DFT results

When the reaction Hf(NMe2)4 → C8H23HfN4* + H* (by C-H scission; Hf(NMe2)4 = tetrakis(dimethylamido)hafnium) at a full inhibitor layer of CF3C2H4SH (bound by CF3C2H4SH → C3H4SF3* + ½ H2; 5.7 per nm²), less one molecule per cell, on bare Ru(0001) surface (supercell area 1.57 nm², p_gas = 10 Pa) is calculated with transition-state theory on r²SCAN+rVV10 (remark: not checked against measurements; a product has no bond to the surface, and might desorb; an unconfirmed saddle; the reference layer relaxed to a lower form; with estimated vibrations), the log10 k_r (reverse reaction, k_r in s⁻¹) at 250 °C is 4.6. When the reaction O-H* + Hf(OiPr)4 → O-Hf(OiPr)3* + iPrOH (Hf(OiPr)4 = tetraisopropoxohafnium) at a full inhibitor layer of bis(dimethylamino)dimethylsilane (bound by SiMe2(NMe2)2 + H* → SiC4H12N* + C2H7N; 1.7 per nm²) on amorphous HfO2 with 6.7 OH per nm² (1.19 nm² cell, gas at 10 Pa) is calculated with transition-state theory on rev-vdW-DF2//r²SCAN+rVV10 (remark: not checked against measurements; a surface atom is drawn up, over an unknown barrier; from a constrained structure, not a true saddle; one patch of a glass that a learned potential made; the top may be a constrained point on the way into the layer; with estimated vibrations), the log10 k_r (reverse reaction, k_r in s⁻¹) at 250 °C is 9.4 and the base-10 logarithm of the reactive sticking coefficient, 250 °C is -13.7. We ran transition-state theory on ωB97M-V//r²SCAN+rVV10 on the reaction N-H* + Hf(NMe2)4 → N-Hf(NMe2)3* + HNMe2 (Hf(NMe2)4 = tetrakis(dimethylamido)hafnium) at a full inhibitor layer of pinacolborane (bound by HBpin + H* → BC6H12O2* + H2; 1.7 per nm²), less one molecule per cell, on a-Si3N4 with 4.3 NH2/nm² and 4.3 NH/nm² (supercell area 1.16 nm², p_gas = 10 Pa) (remark: not checked against measurements; its edge-sharing tetrahedra may be unusually reactive; one patch of a glass that a learned potential made; the slab has a lower form; with estimated vibrations) and found that its log10 k_r (reverse reaction, k_r in s⁻¹) at 250 °C is 10.4 and its base-10 logarithm of the reactive sticking coefficient, 250 °C is -0.6. We ran transition-state theory on optB88-vdW//r²SCAN+rVV10 on the reaction [C2H3O2]* + HfCl4 → Cl* + [C2H3O2]HfCl3* at a full inhibitor layer of acetic acid (bound by AcOH → C2H3O2* + ½ H2; 5.2 per nm²) on bare cubic TaN(100), distorted (1.54 nm² cell, gas at 10 Pa) (remark: not checked against measurements; in the adsorbed product the ligand only bridges to the surface; the ideal slab's distortion is peculiar to this cell; with estimated vibrations) and found that its log10 k_r (reverse reaction, k_r in s⁻¹) at 250 °C is -0.3.